compound, space group, case, theory, remark, net spin moment [μB per atom]
CsRbIrCl4Br2, I-4m2, -, DFT-PBEsol, -, 0.11
NiRhF6, P312, -, DFT-PBEsol, -, 0.36
Ti2CrN3, I4/mmm, -, DFT (LDA), -, 0.30
MnCuS2, R-3m, -, DFT (r2SCAN), doubtful: it relaxed to a cell whose proportions differ from the given one's by over 8%, 1.00
Mn2B2Ge, Cmmm, -, DFT-PBEsol, -, 0.27
Sc2MnNi, P4/mmm, -, DFT-PBEsol, -, 0.42
MnGeO2, Cmc2_1, -2% biaxial strain in the (010) plane, r²SCAN+rVV10, -, 0.00
BaCuCrF6, C2, -, DFT-PBEsol, -, 0.33
Mn5B2, C2/c, -, DFT-PBEsol, -, 0.25
IrAg2Ni, I4/mmm, -, vdW-DF-C09, -, 0.25
alpha-NiMoO4, C2/m, +1.6% biaxial strain in the (001) plane, hybrid DFT (HSE06), -, 0.33
Mn3CoFe6Ni6, I4mm, -1.5% uniaxial strain along [001], hybrid DFT (HSE06), -, 2.21